Simulation summary

| compound | symmetry | theory | result |
|---|---|---|---|
| ferroselite (FeSe2) | - | r2SCAN meta-GGA | ⟨q_Bader⟩(Fe) 0.63 e; ⟨q_Bader⟩(Se) -0.31 e |
| NaBaFe2F9 | P2_1/c, No. 14 | r2SCAN+U | magnetic moment per atom 0.00 Bohr magnetons per atom |
| HfTiSn | P4/nmm, No. 129 | r2SCAN meta-GGA | density of states at the Fermi level with spin-orbit coupling 0.49 per eV per atom |
| Hf4Zn3Ga | Pmm2, No. 25 | r2SCAN meta-GGA | spectral reflectance R(λ) at 450 nm 38 %; spectral reflectance R(λ) at 550 nm 42 %; spectral reflectance R(λ) at 633 nm 48 %; spectral reflectance R(λ) at 650 nm 50 % |
| BaZr(AsO4)2 | P-3 | r2SCAN meta-GGA | average volume of barium atoms by Bader partitioning 25.2 Å3; average volume of zirconium atoms by Bader partitioning 10.0 Å3; average volume of arsenic atoms by Bader partitioning 7.8 Å3; average volume of oxygen atoms by Bader partitioning 17.0 Å3 |
| ordered BaTe0.5Se0.5 | R3m, No. 160 | r2SCAN+rVV10 | per-atom electron population of the occupied Ba(5p) states 6.0; occupied Ba 5p band center relative to the valence band maximum -12.50 eV; per-atom electron population of the occupied Te(5s) states 1.9; occupied Te 5s band center relative to the valence band maximum -9.19 eV; per-atom electron population of the occupied Te(5p) states 5.4; occupied Te 5p band center relative to the valence band maximum -0.90 eV |
| MgHPO3·6H2O | R3 | r2SCAN+rVV10 | pressure derivative of the band gap 150 meV/GPa; calculated slope of Eg versus the natural logarithm of volume -5.48 eV; calculated change in the smallest direct energy gap per unit volumetric strain -5.92 eV; modulus of hydrostatic compression 36.5 GPa |
| BaRu2Ge2B | P4/mmm | r2SCAN meta-GGA | average volume per atom 18.5 Å³ per atom |
| Ti3NbIn2N2 | P3m1 | r2SCAN meta-GGA | Fermi-level DOS projected onto Ti 3d orbitals (per eV per Ti atom) 0.98; Fermi-level DOS projected onto Nb 4d orbitals (per eV per Nb atom) 0.80; Fermi-level DOS projected onto In 5s orbitals (per eV per In atom) 0.012; Fermi-level DOS projected onto In 5p orbitals (per eV per In atom) 0.14; Fermi-level DOS projected onto N 2p orbitals (per eV per N atom) 0.057 |
| C20H22N2NiO10S2 | P-1, No. 2 | r2SCAN+rVV10 | principal component of the electric field gradient at the nitrogen site -6.71 ×10²¹ V/m²; asymmetry parameter η of the N EFG tensor 0.18; magnitude of CQ(N) 3.32 MHz; highest N NQR frequency 2.64 MHz; principal component of the electric field gradient at the nickel site -6.97 ×10²¹ V/m²; asymmetry parameter η of the Ni EFG tensor 0.54 |
| ZrTaPd4 | Cmmm | r2SCAN meta-GGA | bare Drude plasma energy 4.25 eV; lowest principal unscreened plasma frequency 3.81 eV; lowest-energy plasmon 11.21 eV; solar absorptivity of the opaque material 52 %; light transmittance τv of a 10 nm layer 27 %; hyperbolic bandwidth 0.00 eV |
| Lu(CH3ON)2(HCO2)3 | C2 | r2SCAN meta-GGA | per-atom electron population of the occupied N(2p) states 4.1; occupied N 2p band center relative to the valence band maximum -5.27 eV; per-atom electron population of the occupied H(1s) states 0.7; occupied H 1s band center relative to the valence band maximum -6.07 eV; per-atom electron population of the occupied Lu(5d) states 1.2; occupied Lu 5d band center relative to the valence band maximum -4.13 eV |
| Ni2Ga | C2/m, No. 12 | r2SCAN meta-GGA | formation energy -0.33 eV per atom |
| ZrTaNb2 | Fm-3m, No. 225 | r2SCAN meta-GGA | real permittivity ε′ at 633 nm -6.9; Im(ε) at 633 nm 7.8 |
| Ca2Au4ZnAl3 | P-4m2, No. 115 | r2SCAN meta-GGA | CIELAB lightness L* 87; a* coordinate in CIELAB color space 2; b* coordinate in CIELAB colour space 2; colour coordinate C* (CIELAB) 3 |
| Sr4ZnGa | P-1 | r2SCAN meta-GGA | principal component of the electric field gradient at the zinc site -2.55 ×10²¹ V/m²; asymmetry parameter η of the Zn EFG tensor 0.77; magnitude of CQ(Zn) 7.53 MHz; highest Zn NQR frequency 2.07 MHz; principal component of the electric field gradient at the gallium site -4.14 ×10²¹ V/m²; asymmetry parameter η of the Ga EFG tensor 0.67 |